Calculated properties

Crystal & System & Theory & Remark & Result \\
\hline
single gas-phase pair of neutral N and Mo atoms & most stable electronic state found, E = 0 for the dissociated atoms & scalar-relativistic CCSD(T) & not checked against measurements & pair potential V(r) at r = 1.3 Å 0.109 eV; pair potential V(r) at r = 1.4 Å -3.048 eV; pair potential V(r) at r = 1.5 Å -4.620 eV \\
single gas-phase pair of neutral Li and Ta atoms & most stable electronic state found, E = 0 for the dissociated atoms & scalar-relativistic r2SCAN & not checked against measurements; lacks spin-orbit coupling, which matters here & pair potential V(r) at r = 1.3 Å 8.292 eV; pair potential V(r) at r = 1.4 Å 5.725 eV; pair potential V(r) at r = 1.5 Å 4.104 eV; pair potential V(r) at r = 1.6 Å 2.923 eV; pair potential V(r) at r = 1.8 Å 0.944 eV; pair potential V(r) at r = 2 Å -0.178 eV \\
single gas-phase pair of neutral In and Ba atoms & most stable electronic state found, E = 0 for the dissociated atoms & scalar-relativistic LDA & not checked against measurements & pair potential V(r) at r = 0.35 Å 9783.8 eV; pair potential V(r) at r = 0.4 Å 6840.3 eV; pair potential V(r) at r = 0.45 Å 4914.8 eV; pair potential V(r) at r = 0.5 Å 3618.5 eV; pair potential V(r) at r = 0.6 Å 2010.7 eV; pair potential V(r) at r = 0.7 Å 1184.6 eV \\
single gas-phase pair of neutral K and Re atoms & most stable electronic state found, E = 0 for the dissociated atoms & scalar-relativistic LDA & not checked against measurements; lacks spin-orbit coupling, which matters here & pair potential V(r) at r = 1 Å 138.7 eV; pair potential V(r) at r = 1.1 Å 88.00 eV; pair potential V(r) at r = 1.2 Å 56.86 eV; pair potential V(r) at r = 1.3 Å 37.10 eV; pair potential V(r) at r = 1.4 Å 24.13 eV; pair potential V(r) at r = 1.5 Å 15.33 eV \\
an isolated pair of neutral Cr and Xe atoms & lowest electronic state found, relative to the separate atoms & scalar-relativistic MP2 & not checked against measurements & pair potential V(r) at r = 1 Å 177.9 eV; pair potential V(r) at r = 1.1 Å 116.5 eV; pair potential V(r) at r = 1.2 Å 79.18 eV; pair potential V(r) at r = 1.3 Å 54.04 eV; pair potential V(r) at r = 1.4 Å 36.55 eV; pair potential V(r) at r = 1.5 Å 24.86 eV \\
single gas-phase pair of neutral Al and Pt atoms & most stable electronic state found, E = 0 for the dissociated atoms & scalar-relativistic Hartree-Fock & not checked against measurements; lacks spin-orbit coupling, which matters here & pair potential V(r) at r = 1.5 Å 10.39 eV; pair potential V(r) at r = 1.6 Å 5.621 eV; pair potential V(r) at r = 1.8 Å 0.639 eV; pair potential V(r) at r = 2 Å -1.164 eV \\
single gas-phase pair of neutral H and Te atoms & most stable electronic state found, E = 0 for the dissociated atoms & scalar-relativistic Hartree-Fock & not checked against measurements & pair potential V(r) at r = 0.05 Å 9690.6 eV; pair potential V(r) at r = 0.07 Å 6048.2 eV; pair potential V(r) at r = 0.1 Å 3510.6 eV; pair potential V(r) at r = 0.125 Å 2428.5 eV; pair potential V(r) at r = 0.15 Å 1773.8 eV; pair potential V(r) at r = 0.2 Å 1060.4 eV \\
single gas-phase pair of neutral Se and Hf atoms & most stable electronic state found, E = 0 for the dissociated atoms & scalar-relativistic Hartree-Fock & not checked against measurements; lacks spin-orbit coupling, which matters here & pair potential V(r) at r = 1.6 Å 14.15 eV; pair potential V(r) at r = 1.8 Å 3.533 eV; pair potential V(r) at r = 2 Å -1.138 eV; pair potential V(r) at r = 2.2 Å -2.764 eV \\
single gas-phase pair of neutral Nb and I atoms & most stable electronic state found, E = 0 for the dissociated atoms & scalar-relativistic MP2 & not checked against measurements & pair potential V(r) at r = 0.35 Å 8450.9 eV; pair potential V(r) at r = 0.4 Å 5803.9 eV; pair potential V(r) at r = 0.45 Å 4171.9 eV; pair potential V(r) at r = 0.5 Å 3105.3 eV; pair potential V(r) at r = 0.6 Å 1792.8 eV; pair potential V(r) at r = 0.7 Å 1042.6 eV \\
single gas-phase pair of neutral Y and Pt atoms & most stable electronic state found, E = 0 for the dissociated atoms & scalar-relativistic Hartree-Fock & not checked against measurements & pair potential V(r) at r = 0.35 Å 10282.6 eV; pair potential V(r) at r = 0.4 Å 7081.2 eV; pair potential V(r) at r = 0.45 Å 4968.3 eV; pair potential V(r) at r = 0.5 Å 3517.2 eV; pair potential V(r) at r = 0.6 Å 1887.1 eV; pair potential V(r) at r = 0.7 Å 1094.3 eV \\
single gas-phase pair of neutral N and Ar atoms & most stable electronic state found, E = 0 for the dissociated atoms & scalar-relativistic Hartree-Fock & not checked against measurements & pair potential V(r) at r = 1.4 Å 7.666 eV; pair potential V(r) at r = 1.5 Å 6.478 eV; pair potential V(r) at r = 1.6 Å 5.699 eV; pair potential V(r) at r = 1.8 Å 3.966 eV; pair potential V(r) at r = 2 Å 2.194 eV; pair potential V(r) at r = 2.2 Å 1.170 eV \\
single gas-phase pair of neutral H and He atoms & most stable electronic state found, E = 0 for the dissociated atoms & scalar-relativistic PBE0 & not checked against measurements & pair potential V(r) at r = 2 Å 0.091 eV; pair potential V(r) at r = 2.2 Å 0.046 eV \\
single gas-phase pair of neutral Pd and Ag atoms & most stable electronic state found, E = 0 for the dissociated atoms & scalar-relativistic PBE0 & not checked against measurements & pair potential V(r) at r = 2.4 Å -0.980 eV \\
single gas-phase pair of neutral C and Cl atoms & most stable electronic state found, E = 0 for the dissociated atoms & scalar-relativistic LDA & not checked against measurements & pair potential V(r) at r = 0.1 Å 7729.6 eV; pair potential V(r) at r = 0.125 Å 5437.4 eV; pair potential V(r) at r = 0.15 Å 4029.7 eV; pair potential V(r) at r = 0.2 Å 2440.1 eV; pair potential V(r) at r = 0.25 Å 1577.7 eV; pair potential V(r) at r = 0.3 Å 1056.0 eV \\
single gas-phase pair of neutral Ar and Re atoms & most stable electronic state found, E = 0 for the dissociated atoms & scalar-relativistic MP2 & not checked against measurements; lacks spin-orbit coupling, which matters here & pair potential V(r) at r = 1 Å 140.6 eV; pair potential V(r) at r = 1.1 Å 90.67 eV; pair potential V(r) at r = 1.2 Å 59.67 eV; pair potential V(r) at r = 1.3 Å 40.06 eV; pair potential V(r) at r = 1.4 Å 26.95 eV; pair potential V(r) at r = 1.5 Å 18.33 eV \\
single gas-phase pair of neutral Rb and Ru atoms & most stable electronic state found, E = 0 for the dissociated atoms & scalar-relativistic PBE0 & not checked against measurements & pair potential V(r) at r = 2.2 Å 0.471 eV; pair potential V(r) at r = 2.4 Å -0.118 eV; pair potential V(r) at r = 2.6 Å -0.525 eV \\
single gas-phase pair of neutral Ne and Te atoms & most stable electronic state found, E = 0 for the dissociated atoms & scalar-relativistic PBE0 & not checked against measurements & pair potential V(r) at r = 0.2 Å 9385.8 eV; pair potential V(r) at r = 0.25 Å 5780.2 eV; pair potential V(r) at r = 0.3 Å 3824.3 eV; pair potential V(r) at r = 0.35 Å 2667.2 eV; pair potential V(r) at r = 0.4 Å 1906.5 eV; pair potential V(r) at r = 0.45 Å 1377.6 eV \\
single gas-phase pair of neutral V and Kr atoms & most stable electronic state found, E = 0 for the dissociated atoms & scalar-relativistic r2SCAN & not checked against measurements; r2SCAN's free V atom has a configuration that isn't the lowest in CCSD(T) & pair potential V(r) at r = 0.9 Å 195.5 eV; pair potential V(r) at r = 1 Å 126.3 eV; pair potential V(r) at r = 1.1 Å 83.62 eV; pair potential V(r) at r = 1.2 Å 56.35 eV; pair potential V(r) at r = 1.3 Å 38.17 eV; pair potential V(r) at r = 1.4 Å 25.99 eV \\
single gas-phase pair of neutral Ne and Cs atoms & most stable electronic state found, E = 0 for the dissociated atoms & scalar-relativistic Hartree-Fock & not checked against measurements; the basis may hold a barely bound electron too tightly & pair potential V(r) at r = 0.35 Å 2789.6 eV \\
single gas-phase pair of neutral Ca and Cs atoms & most stable electronic state found, E = 0 for the dissociated atoms & scalar-relativistic Hartree-Fock & not checked against measurements & pair potential V(r) at r = 1.2 Å 101.8 eV; pair potential V(r) at r = 1.3 Å 74.52 eV; pair potential V(r) at r = 1.4 Å 55.27 eV; pair potential V(r) at r = 1.5 Å 41.36 eV; pair potential V(r) at r = 1.6 Å 31.01 eV; pair potential V(r) at r = 1.8 Å 17.90 eV \\
single gas-phase pair of neutral Nb and W atoms & most stable electronic state found, E = 0 for the dissociated atoms & scalar-relativistic ωB97M-V & not checked against measurements; lacks spin-orbit coupling, which matters here & pair potential V(r) at r = 1.1 Å 127.6 eV; pair potential V(r) at r = 1.2 Å 75.25 eV; pair potential V(r) at r = 1.3 Å 43.04 eV; pair potential V(r) at r = 1.4 Å 23.18 eV; pair potential V(r) at r = 1.5 Å 11.15 eV; pair potential V(r) at r = 1.6 Å 4.156 eV \\
single gas-phase pair of neutral He and Pb atoms & most stable electronic state found, E = 0 for the dissociated atoms & scalar-relativistic CCSD(T) & not checked against measurements & pair potential V(r) at r = 0.1 Å 9939.8 eV; pair potential V(r) at r = 0.125 Å 6761.5 eV; pair potential V(r) at r = 0.15 Å 4804.5 eV; pair potential V(r) at r = 0.2 Å 2675.1 eV; pair potential V(r) at r = 0.25 Å 1658.5 eV; pair potential V(r) at r = 0.3 Å 1104.0 eV \\
single gas-phase pair of neutral Ar and Rb atoms & most stable electronic state found, E = 0 for the dissociated atoms & scalar-relativistic CCSD(T) & not checked against measurements & pair potential V(r) at r = 0.4 Å 2423.5 eV; pair potential V(r) at r = 0.45 Å 1747.9 eV; pair potential V(r) at r = 0.5 Å 1270.9 eV; pair potential V(r) at r = 0.6 Å 730.4 eV; pair potential V(r) at r = 0.7 Å 460.8 eV; pair potential V(r) at r = 0.8 Å 306.8 eV \\
single gas-phase pair of neutral K and Hg atoms & most stable electronic state found, E = 0 for the dissociated atoms & scalar-relativistic CCSD(T) & not checked against measurements & pair potential V(r) at r = 0.4 Å 4079.1 eV; pair potential V(r) at r = 0.45 Å 2892.2 eV; pair potential V(r) at r = 0.6 Å 1194.3 eV; pair potential V(r) at r = 0.7 Å 703.3 eV; pair potential V(r) at r = 0.8 Å 422.7 eV; pair potential V(r) at r = 0.9 Å 263.3 eV \\